DFT results

LDA predicts that a carbon atom occupying a phosphorus lattice site (CP) in Al4As3P [Pmm2] (doped at 1 in 4, biaxially strained by -2.4% in the (001) plane) (remark: doubtful: it includes the strain energy of another functional's geometry) has a substitutional energy of 2.35 eV.
LDA predicts that a gallium atom occupying an aluminum lattice site (GaAl) (site 2 of 2) in Al2As4In3N [Cm] (sublattice concentration 1/6) (remark: doubtful: it includes the strain energy of another functional's geometry) has a substitutional energy of 0.33 eV.
rev-vdW-DF2 predicts that a phosphorus atom occupying a tellurium lattice site (PTe) (next to 3 Sc) in Ge2Sc2Te5 [P-3m1] (sublattice concentration 1/20) has a substitutional energy of 1.43 eV.
PBE+D3(BJ) gives an iodine atom occupying a sulfur lattice site (IS) in SSe5Sn3 [P3m1] (sublattice concentration 1/4) (remark: doubtful) a substitutional energy of -0.01 eV.
LAK predicts that a mercury atom occupying an aluminum lattice site (HgAl) (next to 4 N) in Al2AsGa2N3 [P3m1] (sublattice concentration 1/8) (remark: doubtful: it includes the strain energy of another functional's geometry) has a substitutional energy of 4.21 eV.
PBEsol gives a chlorine atom occupying a sulfur lattice site (ClS) in Mg2OS [P4/mmm] (doped at 1 in 8, biaxially strained by +0.5% in the (001) plane) (remark: doubtful) a substitutional energy of 2.27 eV.
PET-OMAD-S (machine-learned potential) predicts that a tin atom occupying a gallium lattice site (SnGa) in Ga2InN3 [I-4m2] (+2% biaxial strain in the (001) plane (indexed on the ordered cell), 1 in 10) has a substitutional energy of 1.20 eV.
PBEsol predicts that an oxygen atom occupying a nitrogen lattice site (ON) (site 6 of 8) in GeN8Si3Zn4 [P1] (sublattice concentration 1/16) has a substitutional energy of -0.10 eV.
revPBE gives an arsenic atom occupying a selenium lattice site (AsSe) in MoSSe [P-6m2] (doped at 1 in 8, biaxially strained by +2% in the (0001) plane) (remark: doubtful: it includes the strain energy of another functional's geometry) a substitutional energy of 1.61 eV.
PBEsol predicts that B substituting for C (site 2 of 2) in Ta2NbC3 [C2/m] (1 in 15) has a substitutional energy of 0.09 eV.
PBE+D3(BJ) predicts that an arsenic atom occupying a sulfur lattice site (AsS) (site 2 of 2) in SSeSn [P3m1] (sublattice concentration 1/8) has a substitutional energy of 1.67 eV.
LDA predicts that B substituting for C in WMoC2 [P-3m1] (1 in 18) has a substitutional energy of 0.31 eV.
PBE predicts that a phosphorus atom occupying a sulfur lattice site (PS) (site 4 of 4) in Mo3S8Ta [P-6m2] (sublattice concentration 1/24) (remark: doubtful: it includes the strain energy of another functional's geometry) has a substitutional energy of 1.67 eV.
MACE-MPA-0 (machine-learned potential) gives a selenium atom occupying a sulfur lattice site (SeS) (next to 2 Zr) in CaS3Zr [Pnma] (sublattice concentration 1/24) a substitutional energy of 0.32 eV.
PBEsol predicts that Te substituting for Br in AuBr [Fddd] (under +2% of biaxial strain in the (110) plane, 1 in 16) (remark: doubtful: it includes the strain energy of another functional's geometry) has a substitutional energy of 1.05 eV.
PBEsol+D3 predicts that a silicon atom occupying an antimony lattice site (SiSb) in rhombohedral I3Sb (doped at 1 in 8, biaxially strained by -0.5% in the (0001) plane) (remark: doubtful: it includes the strain energy of another functional's geometry) has a substitutional energy of 0.84 eV.
PBE predicts that Bi substituting for V in rutile VO2 [P42/mnm] (1 in 8) has a substitutional energy of 4.60 eV.
PBEsol predicts that an arsenic atom occupying a sulfur lattice site (AsS) (site 1 of 3) in HgS [P6_3mc] (sublattice concentration 1/18) has a substitutional energy of 1.30 eV.
PET-OMAD-S (machine-learned potential) predicts that a tin atom occupying a titanium lattice site (SnTi) (next to 1 C and 5 N) in CHf2N7Ti6 [I4/mmm] (sublattice concentration 1/12) has a substitutional energy of 6.21 eV.
PET-MAD-S 1.6 (machine-learned potential) gives an indium atom occupying a gallium lattice site (InGa) (14-fold site) in Ga4Li2PtRh [R-3m] (+2% biaxial strain in the (0001) plane (cubic {111}), 1 in 16 substituted) a substitutional energy of 0.09 eV.
MACE-MPA-0 (machine-learned potential) predicts that P substituting for S in Ta5AuS [F-43m] (1 in 4) has a substitutional energy of 0.21 eV.
PET-OMAD-S (machine-learned potential) gives a scandium atom occupying a hafnium lattice site (ScHf) in AlB2-type B2Hf [P6/mmm] (sublattice concentration 1/8) a substitutional energy of 0.16 eV.
PET-OMat-S (machine-learned potential) predicts that Pt substituting for Ni in B20 NiSi [P213] (1 in 16) has a substitutional energy of 0.30 eV.
PBE predicts that an aluminum atom occupying a zinc lattice site (AlZn) (site 1 of 2) in CdIn2O6Zn2 [R3m] (sublattice concentration 1/8) has a substitutional energy of -3.74 eV.
AM05 predicts that a sulfur atom occupying a carbon lattice site (SC) in CSi3 [R-3m] (sublattice concentration 1/8) (remark: doubtful: it includes the strain energy of another functional's geometry) has a substitutional energy of -0.61 eV.
r2SCAN predicts that a titanium atom occupying a zirconium lattice site (TiZr) in MoS4Zr [P-6m2] (sublattice concentration 1/4) (remark: doubtful: it includes the strain energy of another functional's geometry) has a substitutional energy of 0.30 eV.
PBEsol predicts that an aluminum atom occupying a silicon lattice site (AlSi) (site 1 of 5) in GeSi5W3 [Cm] (sublattice concentration 1/15) has a substitutional energy of 0.21 eV.
PBE gives a zinc atom occupying a gold lattice site (ZnAu) (next to 5 In and 3 Sb) in Au2In3Sb [R3m] (sublattice concentration 1/8) (remark: doubtful: it includes the strain energy of another functional's geometry) a substitutional energy of 0.54 eV.
PBEsol gives As substituting for Cd in Pt3Cd [Pm-3m] (1 in 8) a substitutional energy of 0.18 eV.
PBEsol gives a chlorine atom occupying a sulfur lattice site (ClS) (4-fold site) in CrCuS2 [R3m] (sublattice concentration 1/14) a substitutional energy of 0.52 eV.
MACE-MPA-0 (machine-learned potential) gives Mn substituting for Ti in TiNbSiGe [Cm] (1 in 8) a substitutional energy of 1.12 eV.
PET-MAD-S 1.6 (machine-learned potential) gives a phosphorus atom occupying a tellurium lattice site (PTe) (next to 3 Bi) in BiGeSbTe4 [R3m] (sublattice concentration 1/16) (remark: doubtful: it includes the strain energy of another functional's geometry) a substitutional energy of 1.10 eV.